Simulation summary

Task: estimate the r²SCAN result for VNb₂Ti in P4/mmm, No. 123.
Answer: V/N 16.9 Å^3/atom

Task: estimate the r²SCAN result for Zn₈Pt in I4/mmm, No. 139.
Answer: V/N 14.0 Å^3/atom

Task: estimate the r²SCAN result for Zn₃Y₂ in Fdd2, No. 43.
Answer: V/N 21.1 Å^3/atom

Q: What does r²SCAN give for ZnCuFe in I4mm, No. 107?
A: The V/N is 12.3 Å^3/atom.

Task: estimate the r²SCAN result for Mg3Au3Ga2 in C2/m.
Answer: V/N 17.6 Å^3/atom

Q: What does r²SCAN give for FeHfSi₂ in Immm, No. 71?
A: The V/N is 14.0 Å^3/atom.

Q: What does r²SCAN give for BaLaPd4 in F-43m?
A: The V/N is 20.6 Å^3/atom.

Task: estimate the r2SCAN+rVV10 result for CdAgBr₃ in P2₁/m, No. 11.
Answer: V/N 27.1 Å^3/atom

Q: What does r2SCAN+rVV10 give for Sc₂MnRb₂Se₆ in C2/m, No. 12?
A: The V/N is 27.7 Å^3/atom.

Q: What does r²SCAN give for Ni₇V in P6̄m2, No. 187?
A: The V/N is 10.7 Å^3/atom.

Task: estimate the r2SCAN+rVV10 result for YLaRb₂Te₄ in P2/m, No. 10.
Answer: V/N 38.6 Å^3/atom

Task: estimate the r²SCAN result for RhCo₃ in P6₃/mmc, No. 194.
Answer: V/N 11.6 Å^3/atom

Task: estimate the r²SCAN result for Sn₃Rh₄Ca₂ in Cmce, No. 64.
Answer: V/N 19.7 Å^3/atom

Q: What does r2SCAN+rVV10 give for CsNpSeS in P-3m1?
A: The V/N is 32.1 Å^3/atom.

Task: estimate the r²SCAN result for IrTiYO₆ in C2/c, No. 15.
Answer: V/N 12.3 Å^3/atom

Task: estimate the r²SCAN result for MgRh4Ga3 in Pmmm.
Answer: V/N 13.7 Å^3/atom